Computed values

According to r2SCAN+rVV10, a gain peak (mostly the antisymmetric deformation of CH3 bonded to Si) in the infrared difference spectrum (after less before, reacting groups only, field normal to the surface, 20 cm-1 line width) of the step N-H* + SiMe3(NMe2) → N-SiMe3* + HNMe2 on SiO₂(101) (α-cristobalite, 4.9 NH₂/nm²) (cell area 1.6 nm²) (remark: not checked against measurements; one of several forms of this termination; the product may have lower forms) has an infrared intensity gained (per cell, as that of one line of the same height) of 3.2 km/mol. According to r2SCAN+rVV10, a gain peak (mostly the antisymmetric Ge-H stretch of GeH3 bonded to Ge) in the infrared difference spectrum (after less before, reacting groups only, field normal to the surface, 20 cm-1 line width) of the step GeH4(g) → GeH3* + H* (at the two atoms of one dimer (bare Ge and bare Ge)) on otherwise H-terminated Si(001)-2×1 (cell area 2.4 nm²) (remark: not checked against measurements; this method's intensities are noisy on Si and Ge, and weak ones by twofold or more; the product may have lower forms) has an infrared intensity gained (per cell, as that of one line of the same height) of 27 km/mol.